Calculated properties

monoclinic Pt4NiPd3Si8 (No. 6) by PBEsol -> cell volume per atom 14.4 Å^3/atom
monoclinic Ga8Se5S3 (No. 8) by PBE+D3(BJ) -> cell volume per atom 23.5 Å^3/atom
orthorhombic HfSiTe4 (No. 36) by rev-vdW-DF2 -> cell volume per atom 29.3 Å^3/atom
orthorhombic InGaAlAs3 (No. 44) by PBEsol -> cell volume per atom 24.5 Å^3/atom